DFT results

With r2SCAN, we obtain for H-type La2Si2O7 (P-1) an electron mass (at 10° from b) of 6.0 m_e, an electron mass (at 26° from a) of 24 m_e and an electron mass (at 26° from the normal to the ab plane) of 32 m_e.

With r2SCAN+U, we obtain for ZnNi2WO6 (R3) an electron mass (in the ab plane) of 3.7 m_e and an electron mass (along c) of 12 m_e.

Calculations on C<sub>10</sub>H<sub>8</sub>I<sub>2</sub>N<sub>2</sub>Pd (C2/c, #15) with r2SCAN+rVV10 yield an electron mass (at 7° from the normal to the bc plane) of 1.3 m_e, an electron mass (along b) of 9.9 m_e and an electron mass (at 7° from c) of 18 m_e.

Calculations on C6H8CuN6O8 (P21/c) with r2SCAN+rVV10 yield an electron mass (along [10−1]) of 17 m_e.

Calculations on iron difluoride (Pbca, #61) with r2SCAN+U yield an electron mass (along c) of 0.52 m_e, an electron mass (along b) of 0.54 m_e and an electron mass (along a) of 0.61 m_e.

With r2SCAN, we obtain for Rb3CaV2O8 (C2/m) an electron mass (at 20° from [101]) of 12 m_e and an electron mass (along b) of 40 m_e.

With r2SCAN, we obtain for NaZnSiO4H (P212121) an electron mass (along c) of 0.44 m_e, an electron mass (along b) of 0.46 m_e and an electron mass (along a) of 0.48 m_e.

With r2SCAN, we obtain for Ba2TiO4 (P21/c) an electron mass (at 14° from the normal to the ab plane) of 0.77 m_e, an electron mass (at 14° from a) of 1.4 m_e and an electron mass (along b) of 2.2 m_e.

Calculations on Na2BeSiS4 (I-4) with r2SCAN yield an electron mass (in the ab plane) of 0.84 m_e and an electron mass (along c) of 0.49 m_e.

With r2SCAN, we obtain for CdCu<sub>2</sub>F<sub>8</sub> (I422, #97) an electron mass (in the ab plane) of 9.7 m_e and an electron mass (along c) of 2.2 m_e.

With r2SCAN+U, we obtain for Sm5V2O12 (C2/m) an electron mass (along b) of 0.96 m_e.

With r2SCAN, we obtain for TlRbO<sub>2</sub> (R-3m, #166) an electron mass (in the ab plane) of 0.30 m_e and an electron mass (along c) of 0.37 m_e.